Computed values

With transition-state theory on ωB97M-V//r²SCAN+rVV10, we obtain for octylphosphonic acid adsorbed on methylated a-SiO$_{2}$ representing SiOCH, with surface densities of 2.8 nm⁻² for Si-CH$_{3}$ and 1.4 nm⁻² for OH (2.90 nm² supercell, gas pressure 10 Pa) (remark: not checked against measurements; one patch of a glass that a learned potential made; the slab may have a lower form) a log10 of the equilibrium fractional coverage by the intact molecule, ignoring reactions (250 °C) of -2.9.